Simulation summary

[DFT-HSE06] Zr2Se (P63/mmc): lowest ω_opt(Γ) (< 0 if imaginary) = 85.74 cm⁻¹
[r2SCAN+rVV10] Sn₂TiSe₆ (C2/m, No. 12), -3% biaxial strain in the (001) plane, other dimensions held: lowest ω_opt(Γ) (< 0 if imaginary) = -96.66 cm⁻¹
[rVV10] Sc₂SeTe₂ (R3̄m, No. 166), +1.5% shear strain between [1-100] and [11-20]: lowest ω_opt(Γ) (< 0 if imaginary) = 50.29 cm⁻¹
[PET-OMAD-S (machine-learned potential)] BaSb₂O₆ (P4/mmm, No. 123), -1% biaxial strain in the (001) plane: lowest ω_opt(Γ) (< 0 if imaginary) = 101.8 cm⁻¹
[DFT-PBEsol] Nb₄AsP₃ (Pmm2, No. 25), -4.5% biaxial strain in the (001) plane: lowest ω_opt(Γ) (< 0 if imaginary) = 73.95 cm⁻¹
[SevenNet-l3i5 (machine-learned potential)] HfNa₂O₃ (C2/c, No. 15): lowest ω_opt(Γ) (< 0 if imaginary) = 90.03 cm⁻¹
[DFT-PBEsol] Mg₂RbCsAs₂ (P4mm, No. 99): lowest ω_opt(Γ) (< 0 if imaginary) = 63.35 cm⁻¹
[SevenNet-l3i5 (machine-learned potential)] GaNaGe (P6₃/mmc, No. 194): lowest ω_opt(Γ) (< 0 if imaginary) = 28.80 cm⁻¹
[DFT-PBEsol] Lu₃As₂S (P3̄m1, No. 164): lowest ω_opt(Γ) (< 0 if imaginary) = 78.99 cm⁻¹, 300 K lattice-scattering resistivity in the basal plane = 17.62 micro-ohm cm, ρ_ph(300 K) along c = 20.79 micro-ohm cm, λ = 0.268, mean free path l_e of conduction electrons at room temperature = 11.34 nm
[PET-MAD-S 1.6+D3(BJ) (machine-learned potential)] LaFClI (R3m, No. 160), +0.75% biaxial strain in the (0001) plane: lowest ω_opt(Γ) (< 0 if imaginary) = 76.35 cm⁻¹
[SG4] Ga₅P₄Sb (R3m, No. 160): lowest ω_opt(Γ) (< 0 if imaginary) = 37.64 cm⁻¹
[DFT-HSE06] AlFe₂Zr₂ (Immm, No. 71), -3% uniaxial strain along [100]: lowest ω_opt(Γ) (< 0 if imaginary) = 124.9 cm⁻¹